tetragonal Ag₂ZnPbTe₄ (silver zinc lead telluride) [I4̄2m] by HSE -> density of states within about 0.2 eV of the Fermi level 0.084 states/eV per atom
tetragonal intermetallic Y₃Mg₂In [P4/mmm], fixed Y₃Ag₂In cell by GGA-PBEsol -> density of states within about 0.2 eV of the Fermi level 0.996 states/eV per atom, Drude plasma energy (mean over directions) 3.003 eV, Drude plasma energy (in the basal plane) 2.938 eV, Drude plasma energy (along c) 3.130 eV, resistivity times mean free path, ρλ (mean over directions) 14.96 10⁻¹⁶ Ω m², resistivity times mean free path, ρλ (in the basal plane) 15.26 10⁻¹⁶ Ω m²
tetragonal PdNi₃Ge₂ (palladium nickel germanide) [P4mm] by rSCAN -> density of states within about 0.2 eV of the Fermi level 0.192 states/eV per atom
tetragonal BaCo₂C₂ (barium cobalt carbide) [I4/mmm] by r²SCAN -> density of states within about 0.2 eV of the Fermi level 0.287 states/eV per atom
monoclinic intermetallic W₇Ir [C2/m] by DFT-LDA -> density of states within about 0.2 eV of the Fermi level 0.727 states/eV per atom
tetragonal intermetallic Ti₅Cu₃ [P4̄m2] by r²SCAN (remark: doubtful: the average over energy may be far from the value at the Fermi level itself, and can even change the other way) -> density of states within about 0.2 eV of the Fermi level 0.888 states/eV per atom
tetragonal intermetallic ZrIn₃ [I4/mmm] by HSE -> density of states within about 0.2 eV of the Fermi level 0.303 states/eV per atom, mean Fermi velocity 7.545 10⁵ m/s
tetragonal titanium cobalt antimonide (TiCoSb) [P4/nmm] by r²SCAN -> density of states within about 0.2 eV of the Fermi level 0.472 states/eV per atom
orthorhombic La₂Sc₃P₄As [Imm2], (010) biaxial strain, ε = +2.4% by r²SCAN -> density of states within about 0.2 eV of the Fermi level 0.073 states/eV per atom, energy relative to the unstrained cell 15.31 meV/atom, mean in-plane stress, positive in tension 4.196 GPa
trigonal intermetallic CdIr₂Sn₂ [P3̄m1] by LDA+SOC -> density of states within about 0.2 eV of the Fermi level 0.464 states/eV per atom
Ni2CuTi [I4/mmm] by r²SCAN -> density of states within about 0.2 eV of the Fermi level 0.429 states/eV per atom, mean Fermi velocity 4.106 10⁵ m/s, Drude plasma energy (mean over directions) 4.355 eV, Drude plasma energy (in the basal plane) 3.958 eV, Drude plasma energy (along c) 5.056 eV, resistivity times mean free path, ρλ (mean over directions) 12.20 10⁻¹⁶ Ω m²
orthorhombic intermetallic Ru₂Ni₂Co [Immm] by r²SCAN -> density of states within about 0.2 eV of the Fermi level 1.174 states/eV per atom, spin polarisation near the Fermi level 9.04 %, largest spin moment on one atom 1.565 μB
orthorhombic lanthanum monosilicide (LaSi) [Pnma], fixed ZrSi cell by OFR2 -> density of states within about 0.2 eV of the Fermi level 0.699 states/eV per atom
orthorhombic In₃AlN₃Sb [Pmm2] by SCAN -> density of states within about 0.2 eV of the Fermi level 0.124 states/eV per atom
orthorhombic intermetallic Zr₂Co₂Au [Immm] by r²SCAN (remark: doubtful: the cells may be in different spin or electronic states, so their differences needn't come from the stated change) -> density of states within about 0.2 eV of the Fermi level 0.547 states/eV per atom
BaGeF [R-3m] by r²SCAN+rVV10 -> density of states within about 0.2 eV of the Fermi level 0.086 states/eV per atom
PdNiCuSi [I-4m2] by TPSS -> density of states within about 0.2 eV of the Fermi level 0.425 states/eV per atom, mean Fermi velocity 6.138 10⁵ m/s
monoclinic Ba₂N₂Te [C2/m] by HSE -> density of states within about 0.2 eV of the Fermi level 0.393 states/eV per atom, shear modulus (Hill average) 18.15 GPa, Young's modulus (Hill average) 46.83 GPa, Poisson's ratio (Hill average) 0.290, longitudinal speed of sound in a polycrystal 3.465 km/s, transverse speed of sound in a polycrystal 1.884 km/s
tetragonal intermetallic HfAgZn₄ [P4/mmm] by DFT-LDA -> density of states within about 0.2 eV of the Fermi level 0.368 states/eV per atom
orthorhombic intermetallic MgY₂Rh₂ [Immm], at a pressure of 6 GPa by N12-SX -> density of states within about 0.2 eV of the Fermi level 0.382 states/eV per atom
tetragonal intermetallic TiRhAl₂ [P4/mmm], fixed TiAgAl₂ cell by r²SCAN -> density of states within about 0.2 eV of the Fermi level 0.628 states/eV per atom, mean Fermi velocity 3.880 10⁵ m/s
W2Co [Fmmm] by GGA-PBEsol -> density of states within about 0.2 eV of the Fermi level 0.571 states/eV per atom, mean Fermi velocity 4.637 10⁵ m/s, shear modulus (Hill average) 99.12 GPa, Young's modulus (Hill average) 268.7 GPa, Poisson's ratio (Hill average) 0.355, longitudinal speed of sound in a polycrystal 5.078 km/s
1T-silicon ditelluride, under biaxial strain of +2.4% in the (0001) plane, other dimensions fixed by rVV10 -> density of states within about 0.2 eV of the Fermi level 0.586 states/eV per atom, mean Fermi velocity 4.144 10⁵ m/s, energy relative to the unstrained cell 11.80 meV/atom, mean in-plane stress, positive in tension 2.515 GPa
CaYC4 [Cmmm], +3% uniaxial strain along [001], other dimensions held by GGA-PBEsol -> density of states within about 0.2 eV of the Fermi level 0.154 states/eV per atom, energy relative to the unstrained cell 6.342 meV/atom, uniaxial stress, positive in tension 4.489 GPa